DFT results

## α-NbPd3, neutral Nb_Pd (site 2 of 2), 36-atom cell
GGA-PBEsol results
mean outward displacement of first-shell atoms from the defect site: 0.014 Å
displacement d_max of the most displaced host atom: 0.080 Å